DFT results

When the Mo_{Si} defect in zircon-type ZrSiO4 is calculated with r2SCAN with HSE06 band edges (remark: such peaks were too low in GaN), the PL peak position for radiative electron capture by the +2 charge state is 2.30 eV. When an O atom (bonded to 2 In and 2 Zn; 2.91 Å from the defect) at an O vacancy holding one H (charge +1; as H on metal; the missing O was bonded to 3 In and 1 Zn; nearest metals Zn at 1.8 Å, In at 2.2 Å, In at 2.3 Å, In at 2.8 Å and In at 2.9 Å) in non-crystalline In-Zn oxide of metal composition In:Zn = 1:1 is calculated with r2SCAN (remark: not checked against measurements; a learned potential made the glass; without the cell's charged background, about 0.2 eV higher per unit of positive charge; with the core hole its sign may differ), the O 1s BE shift (initial state only) vs. mean O BE of the defect-free film is 0.16 eV and the initial-state contribution to the O 1s binding energy shift, referenced to the same atom with no defect present is 0.08 eV. We ran HSE06 on the Y_{Ge} defect in rutile germanium dioxide (P42/mnm) (total magnetic moment 1 μB for q = 0 and 0 μB for q = -1) (remark: from an extrapolated curve; such values missed their lab check) and found that its Franck–Condon shift d_FC in charge state 0, from the geometry of charge state -1 is 0.96 eV and its Huang–Rhys factor in charge state 0, starting from the geometry of charge state -1 is 28. When SiH3Cl* ⟶ SiH2Cl* + H* on a 15.8 nm⁻² Si-precovered, Si-terminated PtSi(011) surface (b < a < c) (slab cell with a surface area of 1.58 nm²) is calculated with r2SCAN+rVV10//rev-vdW-DF2 (remark: the same calculation in rev-vdW-DF2 missed its lab check on clean surfaces' barriers; the surface itself rearranges; the layer rearranges into a lower form than its reference; an adsorbed state may be short-lived; the search may have missed a lower arrangement of the layer), the E_a of the reverse step, with the products adsorbed apart as the reference is 1.75 eV.